- Fe-Mn-Pd-Ni compound Fe2MnPdNi4 (#123): DFT (LDA) (remark: without LO-TO splitting) highest-frequency Γ mode without LO–TO splitting 288 cm^-1
- Sn2As2Te5 (#164), -1.5% biaxial strain in the (0001) plane: rSCAN calculated minimum direct energy gap 0.235 eV